Simulation summary

r2SCAN meta-GGA run on PtRhFe4 (F-43m) finished: reflectance at 450 nm = 61 %, reflectance at 550 nm = 57 %, reflectance at 633 nm = 57 %, reflectance at 650 nm = 58 %
r2SCAN meta-GGA run on CrVC2 (R-3m) finished: reflectance at 450 nm = 52 %, reflectance at 550 nm = 60 %, reflectance at 633 nm = 55 %, reflectance at 650 nm = 55 %
r2SCAN meta-GGA run on Al6Zn3La2 (P-62m) finished: reflectance at 450 nm = 63 %, reflectance at 550 nm = 61 %, reflectance at 633 nm = 63 %, reflectance at 650 nm = 61 %
r2SCAN+rVV10 run on BaP5 (P21/m) finished: reflectance at 450 nm = 31 %, reflectance at 550 nm = 29 %, reflectance at 633 nm = 27 %, reflectance at 650 nm = 27 %
r2SCAN meta-GGA run on Y4GaC2Bi (P-6m2) finished: reflectance at 450 nm = 39 %, reflectance at 550 nm = 48 %, reflectance at 633 nm = 51 %, reflectance at 650 nm = 51 %
r2SCAN meta-GGA run on Ba3Ni2P4 (C2/m) finished: reflectance at 450 nm = 31 %, reflectance at 550 nm = 31 %, reflectance at 633 nm = 30 %, reflectance at 650 nm = 31 %
r2SCAN meta-GGA run on MgAu5Sb (P4/mmm) finished: reflectance at 450 nm = 66 %, reflectance at 550 nm = 72 %, reflectance at 633 nm = 80 %, reflectance at 650 nm = 81 %
r2SCAN meta-GGA run on ZrGeSi (Cmcm) finished: reflectance at 450 nm = 55 %, reflectance at 550 nm = 57 %, reflectance at 633 nm = 57 %, reflectance at 650 nm = 57 %